Simulation summary

DD-PBE0 on r2SCAN geometries predicts that an excess Co atom in non-crystalline WO3 (charge +2, Fermi level at mid-gap, mean over cells' lowest sites) (remark: not checked against measurements; a learned potential made the glass; the glass settled further in some cells) has an incorporation energy relative to an isolated Co atom of -7.82 eV.
PBEsol on r2SCAN geometries gives an extra Ga atom in amorphous ZrO2 (charge +1, Fermi level at mid-gap, mean over cells' lowest sites) (remark: not checked against measurements; a learned potential made the glass) a dissolution energy relative to bulk Ga of 0.13 eV and an incorporation energy relative to an isolated Ga atom of -2.93 eV.
RPBE on r2SCAN geometries predicts that Rh_{Ti} in Ti5Si3 in P6_3/mcm (the lowest of the inequivalent sites) (remark: not checked against measurements) has a solution energy of Rh relative to bulk Rh and bulk Ti of 0.01 eV.
RPBE on r2SCAN geometries gives Nb on Ir's site in IrSi in Pnma (rich limits set by the pure elements or spontaneous vacancies, ignoring other compounds) (remark: not checked against measurements) a solution energy of Nb under Ir-rich conditions, relative to bulk Nb of 0.74 eV and a solution energy of Nb under Si-rich conditions, relative to bulk Nb of -0.58 eV.